formula; space group; system; method; remark; result
ZnGaAlO4; Imma; interstitial Au; r²SCAN, against HSE06's band edges; -; defect's deepest level, from the nearer band edge 1.18 eV
BaLaHOF2; P21/m; K on Ba's site; r²SCAN+rVV10, against HSE06's band edges; -; "defect's deepest level, from the nearer band edge 2.26 eV; defect's donor level, below the conduction-band bottom 3.02 eV; defect's acceptor level, above the valence-band top 2.26 eV"
AlGaIn2P4; I-4; Si-on-P substitution (SiP); r²SCAN+rVV10, against HSE06's band edges; -; "defect's deepest level, from the nearer band edge 0.17 eV; defect's donor level, below the conduction-band bottom 2.25 eV; defect's acceptor level, above the valence-band top 0.17 eV; defect's classical barrier to capture 7.66 eV; peak energy of the acceptor's emission 2.01 eV"
In3GaO6; R-3; interstitial Au; r²SCAN, against HSE06's band edges; -; defect's deepest level, from the nearer band edge 1.03 eV
Ag2S3; Fdd2; P-on-S substitution (PS); r²SCAN+rVV10, against HSE06's band edges; -; "defect's deepest level, from the nearer band edge 0.43 eV; defect's donor level, below the conduction-band bottom 1.55 eV; dopant acceptor level above the valence-band top 0.43 eV"
antiperovskite OSnSr3; -; H at an interstitial site (H_i); r²SCAN+rVV10, against HSE06's band edges; -; "defect's deepest level, from the nearer band edge 0.04 eV; defect's donor level, below the conduction-band bottom 0.12 eV; defect's acceptor level, above the valence-band top 0.04 eV; formation energy of interstitial H⁺ at the valence-band top 1.20 eV"
AgGeInS4; Pna2_1; Ga-on-Ge substitution (GaGe); r²SCAN, against HSE06's band edges; -; "defect's deepest level, from the nearer band edge 0.56 eV; defect's acceptor level, above the valence-band top 0.56 eV; defect's classical barrier to capture 2.35 eV; peak energy of the acceptor's emission 1.52 eV"
CdTe2Zn; I-42d; H at an interstitial site (H_i); r²SCAN+rVV10, against HSE06's band edges; -; "defect's deepest level, from the nearer band edge 0.86 eV; defect's donor level, below the conduction-band bottom 0.86 eV; defect's acceptor level, above the valence-band top 1.02 eV; formation energy of interstitial H⁺ at the valence-band top 1.17 eV"
Se5Te; C2; H at an interstitial site (H_i); r²SCAN+rVV10, against HSE06's band edges; -; "defect's deepest level, from the nearer band edge 0.66 eV; defect's donor level, below the conduction-band bottom 0.66 eV; defect's acceptor level, above the valence-band top 0.72 eV; formation energy of interstitial H⁺ at the valence-band top 0.90 eV"
As4HgMgSn2; I-4; H at an interstitial site (H_i); a hydrogen-like model (on r²SCAN+rVV10's band mass); a hydrogen-like estimate; "defect's deepest level, from the nearer band edge 0.00 eV; defect's donor level, below the conduction-band bottom 0.00 eV"
K2PbSnBr2Cl4; P1; S on Cl's site; r²SCAN+rVV10, against HSE06's band edges; -; "defect's deepest level, from the nearer band edge 0.77 eV; dopant acceptor level above the valence-band top 0.77 eV"
CuMgBeInTe4; Pc; interstitial H; r²SCAN+rVV10, against HSE06's band edges; -; "defect's deepest level, from the nearer band edge 0.64 eV; defect's donor level, below the conduction-band bottom 1.23 eV; defect's acceptor level, above the valence-band top 0.64 eV; formation energy of interstitial H⁺ at the valence-band top 1.19 eV"